First-principles data

According to DFT-r2SCAN, BeAl2GeO6 (P21) has a volume of 8.5 Å³/atom.
At the DFT-r2SCAN level, tetragonal Hf9Pd10 (P4/mmm, tetragonal) shows a maximum magnetic moment on an individual atom of 1.10 μ_B, a magnetic polarization J of 0.13 T, an absolute value of the spin polarization at EF of 27 % and a ferromagnetic stabilization energy relative to the lowest competing magnetic order of 6 meV per magnetic atom.
According to DFT-r2SCAN, orthorhombic Cu2S3Si (Imm2, orthorhombic) has a modulus of rigidity (G) of 38 GPa and a Young's modulus (Y) of 101 GPa.
At the HSEsol level, BaAl2Se4 (P4/nbm) shows a computed energy band gap of 3.81 eV.
At the DFT-r2SCAN level, MnSb (F-43m) shows a maximum magnetic moment on an individual atom of 4.12 μ_B, a magnetic polarization J of 0.78 T, an absolute value of the spin polarization at EF of 100 % and a ferromagnetic stabilization energy relative to the lowest competing magnetic order of 208.9 meV per magnetic atom. Experimentally, MnSb (P63/mmc) has an ordered moment of 3.3 μB (powder, for Mn, 293 K, form factor extrapolated to H = 0, neutron diffraction). Experimentally, MnSb (hexagonal, P63/mmc) has a saturation magnetisation of 0.892 T.
At the DFT-PBE level, monoclinic Be2Li8O7Rb2 (Cm, monoclinic) shows a computed min. direct gap of 3.40 eV.
According to r²SCAN+rVV10, Mg2PdSb (Fm-3m) has a formation enthalpy of -0.35 eV per atom.
According to r²SCAN+rVV10, orthorhombic CuFHO (P212121, orthorhombic) has a total magnetic moment per atom of 0.00 Bohr magnetons per atom.
At the DFT-HSE06 level, triclinic ordered CaZr0.75Ti0.25O3 (P-1, triclinic) shows a computed min. direct gap of 4.63 eV, a crystal density of 4.51 g/cm^3 and an E_compound − E_competing phases of 13 meV/atom.
At the rev-vdW-DF2 level, monoclinic (C4H4N2)(C2I2) (C2/m, monoclinic) shows a formation enthalpy of 0.31 eV per atom.
At the r²SCAN+rVV10 level, monoclinic BiOsS (P21/c, monoclinic) shows a modulus of rigidity (G) of 92 GPa and a Young's modulus (Y) of 229 GPa.
According to DFT-r2SCAN, Li2RhPd4Al3 (R-3m) (no spin) has a volume of 13.3 Å³/atom.
At the r²SCAN+rVV10 level, RbCuCl4 (C2/c) shows a volume of 25.6 Å³/atom.
According to DFT-r2SCAN, monoclinic CuF8Pb (C2/m, monoclinic) has a volume of 13.5 Å³/atom.
According to DFT-r2SCAN, cubic Rh2ScSn (Fm-3m, cubic) has a crystal density of 9.33 g/cm^3, a cohesive energy of 5.46 eV per atom and a DOS at the Fermi level of 0.49 per eV per atom.
According to DFT-r2SCAN, monoclinic NiO6Re2 (P21/c, monoclinic) has a crystal density of 9.20 g/cm^3, an E_compound − E_competing phases of 13 meV/atom, a cohesive energy of 5.67 eV per atom and a DOS at the Fermi level of 0.16 per eV per atom.
According to DFT-r2SCAN, monoclinic Cs2O5SiTi (C2, monoclinic) has a volume of 20.2 Å³/atom.
At the DFT-r2SCAN level, MoFeP2 (P63/mmc) shows a formation enthalpy of -0.54 eV per atom.
At the r²SCAN+rVV10 level, orthorhombic Ba2Cu2MgS4 (Fddd, orthorhombic) shows a volume of 22.4 Å³/atom.
According to r²SCAN+U, CrVO4-type O4PTi has a formation enthalpy of -2.88 eV per atom.
According to r²SCAN+rVV10, orthorhombic HfS2SeSn (Pnma, orthorhombic) has a crystal density of 5.95 g/cm^3, an E_compound − E_competing phases of 19 meV/atom and a cohesive energy of 5.06 eV per atom.
According to DFT-PBE, tetragonal SSiZr (P4/nmm, tetragonal) has a crystal density of 4.89 g/cm^3, an E_compound − E_competing phases of -90 meV/atom, a cohesive energy of 5.84 eV per atom and a DOS at the Fermi level of 0.14 per eV per atom. As measured, it has a density of 4.96 g/cm³ (tetragonal, calculated from X-ray cell).
According to DFT-r2SCAN, tetragonal HfNi6Si (P4/mmm, tetragonal) has a volume of 11.5 Å³/atom.
At the r²SCAN+U level, orthorhombic Mn2NiO4 (Imma, orthorhombic) shows a computed min. direct gap of 0.98 eV.
At the DFT-r2SCAN level, monoclinic Ba3CoCuO8V (Cm, monoclinic) shows a crystal density of 5.50 g/cm^3, an E_compound − E_competing phases of 84 meV/atom and a cohesive energy of 5.38 eV per atom.
According to DFT-PBE, LiRh (P-6m2) has a volume of 13.4 Å³/atom.
At the DFT-r2SCAN level, orthorhombic LaNiO4Sr (Cmmm, orthorhombic) shows a ferromagnetic stabilization energy relative to the lowest competing magnetic order of -75 meV per magnetic atom.
According to DFT-r2SCAN, rhombohedral O12ReSc6 (R-3, rhombohedral) has a total magnetic moment per atom of 0.00 Bohr magnetons per atom.
According to DFT-r2SCAN, monoclinic AgF6K2 (C2/m, monoclinic) has a formation enthalpy of -2.01 eV per atom.
At the DFT-r2SCAN level, cubic Cs2F6MnPd (Fm-3m, cubic) shows a maximum magnetic moment on an individual atom of 4.29 μ_B and a magnetic polarization J of 0.49 T.
According to r²SCAN+U, tetragonal AuCl6Cs2Mn (I4/mmm, tetragonal) has a volume of 29.1 Å³/atom.
According to PBEsol+DMFT at 600 K, paramagnetic, monoclinic Cl2Fe (C2/m, monoclinic) (double counting: following, kelvin: 600) has a DMFT band gap in the paramagnetic phase of 3.9 eV, a largest long-lived local moment along one axis in paramagnetic DMFT of 3.9 μ_B and a largest instantaneous local magnetic moment along one axis from DMFT of 3.89 μ_B.